[HISS] Ba2SrCl6 [Immm], Sc at the Sr position (ScSr), 1 in 4: calculated largest gap near EF = 3.806 eV, calculated ε(lowest unoccupied) − ε(highest occupied) = 3.303 eV, total spin magnetic moment of the cell = 1 μ_B, maximum local spin moment = 0.842 μ_B
[r²SCAN] ordered Ti2Ga0.5Al0.5N [P-6m2], (11-20) surface plane, 4.5 Å film: surface energy per unit area = 2.28 J m-2
[HSE06] Ba3Al2Sn2 [Immm], (100) surface plane, 11.4 Å film (remark: doubtful: it includes the strain energy of another functional's geometry): surface energy per unit area = 0.78 J m-2
[PET-OMat-S (machine-learned potential)] MgPtCu4 [F-43m], Ag at the Mg position (AgMg), 1 in 4: ΔE_sub = 1.15 eV
[GGA-PBEsol] KCrS2O8 [P-3], N substituting for O (4-fold site), 1 in 24: calculated largest gap near EF = 1.766 eV, calculated ε(lowest unoccupied) − ε(highest occupied) = 0.000 eV
[TM] TiTaAl4 [Cmcm], Ag substituting for Ti, 1 in 6 (remark: doubtful: it includes the strain energy of another functional's geometry): ΔE_sub = 1.84 eV
[r2SCANh] Li2LaYTe4 [P2/m]: calculated largest gap near EF = 1.854 eV, calculated ε(lowest unoccupied) − ε(highest occupied) = 1.854 eV
[PET-OMat-S (machine-learned potential)] RbCrSnSe4 [Pm], neutral Se vacancy (VSe) (site 2 of 4), 28-atom cell, from the pure elements (remark: doubtful: the cells may differ in a second way, such as a distortion that only some of them made, so their differences needn't come from the stated change): E_form = 1.26 eV